First-principles data

Task: estimate the PBE+D3(BJ) result for laurite (RuS2) (initialized in the P1 phase).
Answer: energy difference ΔE vs. the pyrite-type (Pa-3) polymorph 0.000 meV per atom